Calculated properties

We ran SG4 on Cd substituting for Hg in HgZn3S4 [P-43m] (1 in 4) and found that its substitution energy is -0.86 eV.
When La3AuGa3Ge2 [P-62m] is calculated with HISS, the calculated electronic band gap is 0.00 eV.